## bismuth nickel oxide (space group R3c, #161), under uniaxial strain of +1% in the [0001] direction
PET-OMAD-S (machine-learned potential) results
volume: 11.2 A^3/atom

## GaAsAl4N2P4 (space group Cm)
SCAN+rVV10 results
electron effective mass: 0.42 m₀